Simulation summary

With one-shot HSE06 on r2SCAN+rVV10 orbitals and geometries, we obtain for a free-standing (001) film of 6 cation layers cut from monoclinic (P21/c) ZrO2 (with 1 NH3 taken up on each face per 27 Å² cell) (remark: not checked against measurements; sensitive to the arrangement of H; the k-mesh can miss a band edge) an ionisation potential averaged over the two faces of 6.71 eV, an average electron affinity (EA) of the top and bottom surfaces of 1.87 eV and a theoretical band gap E_g (counting any surface states) of 4.85 eV.
Calculations on a free-standing HfO2 slab (parent phase: tetragonal P42/nmc, orientation: (110), cation layers: 6) (indexed with a = 3.6 Å, b = 3.6 Å, c = 5.2 Å, coverage of 1 H2O per 26 Å² on each surface) with one-shot HSE06 on r2SCAN+rVV10 orbitals and geometries (remark: this method missed its lab check; it may have no barrier to the lower form; sensitive to the arrangement of H; only metastable; the k-mesh can miss a band edge) yield an ionization energy (IE) from the bulk VBM to the higher of the two faces' vacuum levels of 8.04 eV and an ionisation energy from the bulk band edge (face with the lower vacuum level) of 8.02 eV.